Computed values

DFT-r2SCAN run on YBiO3 in C2/c, absolute temperature 600 K finished: percentage ratio of third-order to harmonic forces under classical thermal sampling = 23, percent of heat-carrying phonon scattering due to four-phonon processes = 26, percentage contribution of tunneling to thermal conductivity = 36
DFT-r2SCAN run on AgCrO3F in C2/m finished: optical dielectric constant = 4.11, ionic dielectric constant ε_ion = 2.82, RI = 2.03, linear birefringence = 0.348, sub-bandgap reflectance = 0.115, electronic contribution to the polarizability = 10.7 Å³ per formula unit
HSE06 + SOC run on Cu2MgGeSe4 in I-42m finished: equilibrium electron-hole pair density of the undoped crystal at 600 K = 2.9e+14 cm⁻³, equilibrium electron-hole pair density of the undoped crystal at 900 K = 2.8e+16 cm⁻³
DFT-r2SCAN run on PbFCl-type lanthanum fluorosulfide finished: % change in a per 1% change in cell volume = 0.31, percentage change in lattice constant c for a volume change of 1% = 0.38
PBEsol + SOC run on B2 WMo finished: ħω_p = 7.2 eV, root mean square electron velocity on the Fermi surface = 0.77 ×10⁶ m/s, D(EF) including both spins = 0.53 per eV per atom, electron–phonon mass-enhancement parameter λ = 0.34, λtr = 0.31, phonon energy at which the cumulative transport electron-phonon coupling reaches half its total = 23 meV
DFT-r2SCAN run on CdSiAsP in I212121 finished: largest linear electro-optic coefficient = 4.09 pm/V, maximum n³r = 138 pm/V, maximum n³r/ε with ε along the applied field = 10.7 pm/V
r2SCAN + SOC run on NaSrP in P-62m, mobile electrons finished: Seebeck coefficient α for a doping density of 1e+18/cm³ at 900 K = -565 μV/K, Seebeck coefficient α for a doping density of 1e+19/cm³ at 900 K = -369 μV/K, Seebeck coefficient α for a doping density of 1e+20/cm³ at 900 K = -190 μV/K, Seebeck coefficient α for a doping density of 1e+21/cm³ at 900 K = -80 μV/K
HSE06 + SOC run on BaPd(PO4)2 in C2/m, mobile electrons finished: max. power factor/τ (T = 300 K) = 19 ×10¹⁰ W/(m K² s), max. power factor/τ (T = 600 K) = 32 ×10¹⁰ W/(m K² s), max. power factor/τ (T = 900 K) = 38 ×10¹⁰ W/(m K² s)